First-principles data

hexagonal BN, defect pair of Al substituting for B and C substituting for B (AlB–CB) by hybrid DFT (HSE06) (remark: some electrons of Al_B–C_B(-2) may be the host's own; the host may rearrange around Al_B–C_B(-2); shallow levels aren't counted) -> lowest stable charge state q_min -2 e
theta-Al2O3, defect pair of Mg substituting for Al and N substituting for O (MgAl–NO) by hybrid DFT (HSE06) (remark: shallow levels aren't counted) -> lowest stable charge state q_min -2 e